Relaxed structures from a DFT study of the N vacancy at the perfect basal screw dislocation in AlN (P63mc)

They can include metastable forms and reference structures, such as a clean host or a free molecule. Learned potentials proposed many of the starting structures, and made any amorphous part.

The defect in the dipole's cell (Al288N287, charge +2, net moment 1 μB), relaxed in r2SCAN:
575
Lattice="16.2484 -14.9327 1.5532 16.1962 14.9327 -1.5536 0 0 12.4276" pbc="T T T"
N 22.733 7.17 -0.675
Al 10.147 7.744 -0.574
Al 20.939 7.78 -0.494
N 20.942 9.671 -0.464
N 20.959 4.667 -0.407
Al 11.951 5.277 -0.382
N 11.941 7.175 -0.429
N 17.337 7.176 -0.377
Al 15.542 7.765 -0.36
N 15.543 9.659 -0.354
Al 11.958 10.225 -0.423
Al 17.337 10.256 -0.355
Al 20.938 2.772 -0.28
N 15.549 4.686 -0.287
Al 17.337 5.284 -0.307
N 17.33 12.151 -0.281
N 11.93 2.196 -0.168
Al 15.54 12.736 -0.248
N 17.329 2.191 -0.146
Al 15.534 2.789 -0.145
N 15.564 -0.298 0.108
N 21.007 -0.336 0.142
Al 17.344 0.296 0.076
Al 11.957 0.294 0.153
N 3.772 2.209 0.188
Al 29.058 2.792 0.192
Al 15.552 -2.197 0.26
N 10.199 -0.3 0.348
Al 22.756 0.262 0.337
N 11.96 -2.794 0.353
Al 20.943 -2.235 0.388
N 25.441 2.174 0.355
Al 10.174 -2.185 0.499
Al 7.442 2.797 0.521
N 10.157 -5.268 0.619
N 7.439 4.699 0.588
Al 25.45 5.277 0.598
Al 22.732 -4.748 0.692
N 22.724 -2.829 0.674
Al 6.537 -4.659 0.922
N 23.66 4.651 0.922
Al 23.645 7.777 0.855
N 26.404 -5.286 0.973
N 6.523 -2.764 0.957
Al 23.69 2.771 0.969
Al 9.229 5.267 0.965
N 9.221 7.169 0.959
Al 26.433 -2.225 1.131
Al 20.035 5.281 1.148
N 20.035 7.173 1.069
Al 12.85 7.755 1.135
N 12.854 9.648 1.133
Al 20.031 10.261 1.108
N 28.203 -2.814 1.232
Al 4.733 -2.19 1.172
N 9.179 2.198 1.234
N 12.855 4.687 1.196
N 18.247 4.685 1.249
N 14.643 7.172 1.194
Al 18.238 7.769 1.167
N 18.239 9.663 1.187
Al 14.648 10.242 1.205
Al 6.48 0.334 1.307
N 20.024 2.173 1.312
Al 14.647 5.277 1.252
N 14.647 12.138 1.291
Al 18.231 12.743 1.281
N 4.719 -0.293 1.378
N 26.494 -0.34 1.353
N 14.633 2.194 1.424
Al 12.842 2.792 1.371
Al 18.228 2.79 1.378
N 31.78 -0.297 1.453
Al 1.123 0.303 1.47
Al 28.245 0.288 1.466
N 18.268 -0.304 1.65
Al 14.651 0.294 1.642
N 14.643 -12.741 1.68
Al 18.238 -12.133 1.705
N 12.875 -0.299 1.721
Al 20.044 0.29 1.651
N 28.162 2.185 1.743
N 18.249 -10.234 1.846
N 14.656 -2.789 1.829
Al 18.245 -2.205 1.83
Al 4.681 2.811 1.785
N 12.86 -10.25 1.919
Al 14.657 -9.653 1.857
Al 20.04 -9.644 1.937
N 14.647 -7.758 1.917
Al 18.242 -7.169 1.935
N 18.246 -5.271 1.922
Al 14.65 -4.684 1.914
N 20.039 -2.793 1.94
Al 12.863 -2.195 1.878
N 23.77 -0.339 1.949
Al 9.221 0.281 1.894
N 6.437 2.188 1.942
Al 26.398 2.8 1.923
N 20.04 -7.748 2.025
Al 12.855 -7.165 1.987
N 12.858 -5.275 1.996
Al 20.035 -4.695 2.005
N 9.236 -2.77 2.097
N 26.371 4.678 2.111
Al 6.502 5.268 2.135
N 9.238 -7.765 2.166
N 23.687 -5.282 2.237
Al 9.246 -4.667 2.188
Al 23.699 -2.239 2.212
Al 23.676 -7.19 2.258
N 7.454 -5.26 2.449
N 22.734 7.166 2.427
Al 25.485 -4.708 2.511
Al 7.455 -2.177 2.5
Al 22.732 5.273 2.495
Al 10.143 7.75 2.53
N 25.471 -2.802 2.614
N 22.677 2.148 2.637
N 10.16 4.687 2.561
Al 20.938 7.771 2.607
N 20.942 9.666 2.64
N 3.825 -2.778 2.726
N 7.502 -0.284 2.712
N 20.941 4.689 2.702
Al 11.949 5.277 2.725
N 11.938 7.174 2.68
N 17.338 7.175 2.728
Al 15.543 7.763 2.747
Al 11.949 10.228 2.68
Al 29.111 -2.212 2.817
Al 10.154 2.799 2.777
Al 20.911 2.8 2.83
N 15.548 4.685 2.819
Al 17.336 5.283 2.795
N 15.545 9.658 2.756
Al 17.338 10.254 2.751
N 17.332 12.149 2.826
Al 25.484 0.261 2.877
N 11.931 2.194 2.938
Al 15.543 12.736 2.862
N 2.026 -0.291 2.998
N 29.126 -0.315 2.989
Al 3.808 0.316 2.981
Al 30.9 0.295 3.036
N 17.327 2.191 2.954
Al 15.532 2.789 2.958
N 17.339 -12.732 3.235
N 15.562 -0.298 3.212
Al 17.342 0.296 3.174
Al 15.554 -12.141 3.25
N 20.961 -0.314 3.26
Al 11.957 0.292 3.258
Al 22.711 0.317 3.319
N 3.773 2.207 3.296
Al 29.074 2.795 3.308
N 15.555 -10.245 3.395
Al 17.348 -9.648 3.407
N 17.348 -2.787 3.391
Al 15.552 -2.197 3.366
N 25.409 2.165 3.443
N 20.953 -10.222 3.489
Al 11.968 -9.646 3.502
N 11.948 -7.756 3.548
N 17.344 -7.753 3.48
Al 15.549 -7.167 3.471
N 15.552 -5.272 3.469
Al 17.342 -4.685 3.466
N 11.96 -2.794 3.459
Al 20.954 -2.22 3.493
N 10.199 -0.301 3.453
Al 20.953 -7.173 3.595
N 20.962 -5.269 3.571
Al 11.955 -4.685 3.557
Al 10.175 -2.185 3.605
Al 7.443 2.794 3.63
Al 10.155 -7.16 3.702
N 10.158 -5.267 3.725
N 22.746 -2.788 3.734
N 7.441 4.692 3.697
Al 25.451 5.287 3.707
N 22.75 -7.76 3.779
Al 22.755 -4.694 3.761
Al 6.536 -4.661 4.028
N 23.661 4.681 4.035
Al 23.644 7.777 3.959
N 26.396 -5.281 4.072
N 6.523 -2.765 4.064
Al 23.672 2.801 4.061
Al 9.228 5.269 4.07
N 9.217 7.173 4.064
Al 26.421 -2.214 4.215
N 20.03 7.184 4.176
Al 12.847 7.758 4.24
N 12.849 9.652 4.238
Al 20.03 10.26 4.213
N 28.197 -2.81 4.336
Al 4.733 -2.19 4.28
N 9.18 2.195 4.342
N 12.853 4.688 4.303
Al 20.022 5.297 4.253
N 14.641 7.174 4.301
Al 18.234 7.773 4.273
N 18.237 9.666 4.295
Al 14.643 10.245 4.31
N 26.451 -0.326 4.39
Al 6.48 0.333 4.415
N 19.998 2.195 4.424
N 18.236 4.693 4.356
Al 14.644 5.278 4.357
N 14.638 12.141 4.398
Al 18.231 12.743 4.389
N 4.719 -0.294 4.487
Al 28.209 0.285 4.547
N 14.63 2.194 4.529
Al 12.84 2.792 4.477
Al 18.209 2.799 4.484
N 31.789 -0.299 4.57
Al 1.128 0.304 4.582
Al 14.646 0.295 4.745
Al 20.011 0.31 4.742
N 14.658 -12.739 4.792
Al 18.24 -12.132 4.813
N 12.872 -0.3 4.827
N 18.247 -0.301 4.759
N 28.15 2.186 4.842
N 14.655 -2.789 4.935
Al 18.245 -2.202 4.935
Al 4.681 2.812 4.892
N 12.867 -10.247 5.029
N 18.251 -10.233 4.953
Al 14.661 -9.65 4.966
Al 20.042 -9.64 5.042
N 14.649 -7.757 5.025
Al 18.245 -7.165 5.041
N 18.252 -5.267 5.027
Al 14.65 -4.684 5.02
N 20.044 -2.784 5.047
Al 12.862 -2.195 4.984
N 23.756 -0.314 5.021
Al 9.222 0.279 5
Al 26.379 2.796 5.003
N 20.043 -7.743 5.131
Al 12.856 -7.165 5.094
N 12.858 -5.274 5.104
Al 20.044 -4.687 5.106
N 6.437 2.187 5.052
N 9.237 -2.769 5.203
N 26.37 4.678 5.214
Al 6.503 5.272 5.239
N 9.24 -7.756 5.272
N 23.681 -5.265 5.333
Al 9.247 -4.667 5.294
Al 23.688 -2.214 5.294
Al 23.672 -7.176 5.357
N 22.729 7.181 5.535
N 7.454 -5.259 5.555
Al 25.479 -4.694 5.607
Al 7.455 -2.178 5.606
Al 22.725 5.293 5.599
Al 10.141 7.755 5.63
N 25.463 -2.786 5.714
N 22.65 2.193 5.732
N 10.16 4.688 5.668
Al 20.934 7.781 5.713
N 20.941 9.673 5.748
N 3.824 -2.778 5.833
N 7.503 -0.285 5.82
N 20.931 4.713 5.81
Al 11.949 5.279 5.832
N 11.936 7.178 5.786
N 17.334 7.182 5.836
Al 11.944 10.233 5.782
Al 29.1 -2.207 5.918
Al 25.469 0.267 5.923
Al 10.155 2.799 5.884
Al 20.884 2.83 5.931
N 15.542 4.689 5.926
Al 17.328 5.29 5.901
Al 15.539 7.768 5.853
N 15.54 9.662 5.863
Al 17.334 10.258 5.858
N 17.325 12.153 5.934
N 11.932 2.194 6.046
Al 15.534 12.738 5.968
N 2.026 -0.291 6.11
N 29.101 -0.309 6.085
Al 3.808 0.317 6.09
Al 30.883 0.295 6.138
N 17.313 2.195 6.062
Al 15.522 2.793 6.065
N 17.343 -12.731 6.344
N 15.548 -0.299 6.318
Al 17.319 0.299 6.277
Al 22.657 0.373 6.285
Al 15.559 -12.139 6.362
N 20.937 -0.294 6.364
Al 11.958 0.293 6.366
N 3.774 2.209 6.405
Al 29.063 2.794 6.408
N 15.558 -10.243 6.505
Al 17.35 -9.647 6.515
N 17.345 -2.788 6.495
Al 15.548 -2.197 6.472
N 25.391 2.172 6.537
N 20.954 -10.22 6.595
Al 11.966 -9.647 6.608
N 17.345 -7.75 6.586
Al 15.549 -7.166 6.578
N 15.552 -5.272 6.576
Al 17.342 -4.685 6.569
N 11.961 -2.793 6.567
Al 20.952 -2.208 6.598
N 10.2 -0.3 6.562
N 11.947 -7.755 6.655
Al 20.955 -7.167 6.699
N 20.964 -5.261 6.677
Al 11.956 -4.683 6.664
Al 10.175 -2.185 6.712
Al 7.443 2.798 6.737
Al 10.156 -7.155 6.809
N 10.159 -5.263 6.832
N 22.749 -2.761 6.847
N 7.439 4.698 6.805
Al 25.45 5.293 6.807
N 22.75 -7.756 6.883
Al 22.756 -4.676 6.853
Al 6.536 -4.661 7.135
Al 23.666 2.832 7.139
N 23.659 4.702 7.136
Al 23.643 7.779 7.067
N 26.391 -5.275 7.174
N 6.524 -2.765 7.171
Al 9.228 5.271 7.174
N 9.216 7.176 7.167
Al 26.406 -2.206 7.311
N 20.026 7.198 7.284
Al 12.846 7.761 7.346
N 12.845 9.658 7.344
Al 20.029 10.261 7.321
N 28.184 -2.803 7.44
Al 4.734 -2.191 7.386
N 9.18 2.198 7.45
N 12.853 4.688 7.411
Al 20.012 5.317 7.358
N 14.64 7.177 7.409
Al 18.229 7.78 7.381
N 18.234 9.671 7.401
Al 14.64 10.249 7.417
N 26.418 -0.314 7.483
Al 6.481 0.334 7.521
N 19.978 2.207 7.53
N 18.23 4.701 7.462
Al 14.644 5.281 7.467
N 14.626 12.147 7.506
Al 18.23 12.744 7.494
N 4.721 -0.293 7.594
Al 28.184 0.289 7.64
N 14.632 2.196 7.641
Al 12.841 2.793 7.586
Al 18.191 2.809 7.589
N 31.771 -0.296 7.678
Al 1.118 0.303 7.689
Al 19.952 0.323 7.826
N 14.649 -12.738 7.896
Al 18.241 -12.132 7.922
N 12.873 -0.298 7.937
N 18.217 -0.305 7.859
Al 14.648 0.295 7.858
N 28.137 2.187 7.944
N 14.656 -2.788 8.044
Al 18.237 -2.206 8.04
Al 4.683 2.815 7.999
N 12.864 -10.247 8.136
N 18.252 -10.232 8.062
Al 14.659 -9.651 8.073
Al 20.043 -9.639 8.147
N 14.649 -7.757 8.132
Al 18.243 -7.165 8.147
N 18.249 -5.266 8.134
Al 14.65 -4.683 8.128
Al 12.862 -2.194 8.092
Al 9.222 0.281 8.108
Al 26.367 2.8 8.094
N 20.043 -7.741 8.235
Al 12.856 -7.165 8.202
N 12.859 -5.274 8.211
Al 20.038 -4.687 8.205
N 20.042 -2.784 8.151
N 23.758 -0.31 8.239
N 6.438 2.19 8.159
N 9.237 -2.769 8.311
N 26.363 4.679 8.318
Al 6.504 5.279 8.347
N 9.24 -7.751 8.377
N 23.679 -5.26 8.432
Al 9.246 -4.667 8.402
Al 23.687 -2.2 8.418
Al 23.673 -7.176 8.454
N 22.73 7.177 8.645
N 7.453 -5.257 8.663
Al 25.479 -4.694 8.709
Al 7.455 -2.177 8.713
Al 22.724 5.287 8.709
Al 10.144 7.749 8.732
N 25.458 -2.785 8.824
N 22.624 2.275 8.799
N 10.158 4.694 8.776
Al 20.934 7.778 8.825
N 3.823 -2.777 8.94
N 7.503 -0.283 8.927
N 20.919 4.736 8.913
Al 11.95 5.279 8.939
N 11.937 7.176 8.892
N 17.336 7.183 8.946
N 20.94 9.671 8.857
Al 11.945 10.238 8.889
Al 29.085 -2.205 9.022
Al 25.441 0.292 9.02
Al 10.154 2.803 8.992
Al 20.848 2.873 9.03
N 15.547 4.688 9.035
Al 17.334 5.291 9.015
Al 15.54 7.768 8.961
N 15.54 9.663 8.967
Al 17.334 10.259 8.965
N 17.325 12.154 9.039
Al 15.535 12.738 9.072
N 2.024 -0.29 9.213
N 29.06 -0.305 9.195
Al 3.807 0.318 9.195
Al 30.862 0.293 9.246
Al 22.474 0.493 9.156
N 11.93 2.196 9.154
N 17.325 2.196 9.179
Al 15.529 2.792 9.178
N 15.557 -0.297 9.432
N 20.889 -0.305 9.437
Al 17.333 0.299 9.4
N 17.337 -12.732 9.451
Al 15.551 -12.142 9.467
Al 11.958 0.294 9.475
N 3.772 2.211 9.51
Al 29.053 2.789 9.511
N 15.555 -10.245 9.612
Al 17.347 -9.648 9.621
N 17.348 -2.785 9.606
Al 15.55 -2.196 9.581
N 25.384 2.174 9.64
N 20.956 -10.215 9.702
Al 11.962 -9.649 9.714
N 17.344 -7.751 9.692
Al 15.548 -7.167 9.685
N 15.552 -5.271 9.683
Al 17.342 -4.684 9.678
N 11.96 -2.793 9.674
Al 20.94 -2.21 9.703
N 10.2 -0.299 9.669
N 11.946 -7.757 9.763
Al 20.948 -7.172 9.804
N 20.954 -5.264 9.782
Al 11.955 -4.683 9.771
Al 10.175 -2.184 9.82
Al 7.443 2.8 9.842
Al 10.155 -7.157 9.917
N 10.158 -5.264 9.941
Al 22.737 -4.712 9.94
N 7.44 4.702 9.91
Al 25.443 5.283 9.913
N 22.752 -7.738 9.991
N 22.748 -2.763 9.968
Al 6.535 -4.66 10.243
N 23.652 4.669 10.25
Al 23.642 7.779 10.175
N 26.395 -5.28 10.276
N 6.523 -2.764 10.278
Al 23.667 2.786 10.26
Al 9.226 5.277 10.283
N 9.215 7.191 10.275
Al 26.383 -2.21 10.422
N 20.031 7.189 10.401
N 12.847 9.656 10.447
Al 20.03 10.262 10.429
Al 4.733 -2.189 10.493
N 12.855 4.688 10.517
Al 20.026 5.304 10.484
N 14.641 7.176 10.515
Al 12.848 7.759 10.452
Al 18.234 7.776 10.491
N 18.237 9.668 10.508
Al 14.644 10.246 10.524
N 28.168 -2.79 10.552
N 26.306 -0.309 10.647
Al 6.481 0.335 10.627
N 9.179 2.199 10.556
N 20.019 2.193 10.64
N 18.244 4.692 10.573
Al 14.646 5.279 10.574
N 14.635 12.144 10.61
Al 18.23 12.744 10.6
N 4.72 -0.292 10.699
N 14.633 2.195 10.748
Al 12.842 2.793 10.693
Al 18.22 2.798 10.708
N 31.772 -0.297 10.775
Al 1.118 0.303 10.791
Al 28.16 0.282 10.761
N 14.639 -12.741 11.002
Al 18.238 -12.133 11.027
N 12.874 -0.298 11.044
N 18.264 -0.3 10.979
Al 14.65 0.295 10.967
Al 20.033 0.309 10.978
N 28.127 2.177 11.053
Al 4.681 2.815 11.105
N 12.859 -10.253 11.243
N 18.25 -10.233 11.168
Al 14.655 -9.653 11.179
N 14.647 -7.759 11.238
N 18.248 -5.269 11.241
Al 14.65 -4.684 11.235
N 14.656 -2.788 11.151
Al 12.862 -2.194 11.2
Al 18.243 -2.202 11.151
Al 9.221 0.282 11.215
Al 26.368 2.805 11.2
Al 20.04 -9.641 11.254
N 20.04 -7.744 11.34
Al 12.854 -7.165 11.308
Al 18.241 -7.167 11.254
N 12.858 -5.275 11.318
Al 20.036 -4.694 11.32
N 20.044 -2.788 11.256
N 6.437 2.191 11.263
N 9.236 -2.769 11.418
N 26.362 4.676 11.424
N 9.236 -7.759 11.485
N 23.678 -5.208 11.549
Al 9.246 -4.666 11.509
Al 6.503 5.278 11.452
Al 23.671 -7.165 11.566
Al 23.684 -2.589 11.572
N 7.453 -5.258 11.771
Al 25.518 -4.741 11.833
Al 7.455 -2.177 11.82
Al 22.737 5.282 11.817
N 25.48 -2.815 11.946
N 22.734 2.039 11.94
N 10.159 4.693 11.88
N 3.824 -2.777 12.046
N 7.502 -0.283 12.033
Al 29.097 -2.207 12.131
Al 10.154 2.802 12.097
N 2.024 -0.291 12.317
N 29.084 -0.306 12.289
Al 3.807 0.317 12.301
Al 25.618 0.326 12.321
Al 30.877 0.293 12.345
N 17.336 -12.732 12.555
Al 15.549 -12.142 12.571
N 15.553 -10.246 12.717
Al 17.346 -9.649 12.728
N 17.349 -2.787 12.712
N 20.955 -10.215 12.809
Al 11.961 -9.647 12.82
N 17.343 -7.753 12.8
Al 15.547 -7.168 12.792
N 15.552 -5.273 12.789
Al 17.342 -4.686 12.786
N 11.945 -7.757 12.869
Al 20.942 -7.182 12.914
N 20.947 -5.279 12.894
Al 11.954 -4.685 12.878
Al 10.152 -7.161 13.023
N 22.752 -7.74 13.093
